Simulation summary

Compound; System; Functional; Remark; ΔΔE_TS (covered − clean, each vs. gas phase) [eV]
the reaction Ru(acac)2(CO)2* → Ru(acac)(CO)2* + acac* on Ru(10-15) precovered with 5.9 NH per nm²; 1.69 nm² cell, acac: acetylacetonate; r2SCAN+rVV10//rev-vdW-DF2; "the same calculation in rev-vdW-DF2 missed its lab check on clean surfaces' barriers; the layer rearranges into a higher form than its reference, and a lower one may exist; the search may have missed a lower arrangement of the layer; the clean surface was searched harder than the layer; DFT didn't follow the whole path; the clean surface's value is doubtful; it binds differently on the clean surface"; 3.22